Calculated properties

formula & case & method & remark & activation energy of the reverse reaction from the separately adsorbed products [eV] & saddle-point energy with respect to the gaseous reactant [eV] \\
\hline
dissociation of adsorbed SiH₂Cl₂ into SiHCl₂* and H* on Si-terminated NbSi₂(101̄2) bearing 3.9 N(CH₃)₂ per nm² & 1.53 nm² cell & RPBE//rev-vdW-DF2 & the surface itself rearranges; the layer rearranges into a higher form than its reference, and a lower one may exist; getting through the layer probably has a higher barrier & 0.08 & 1.23 \\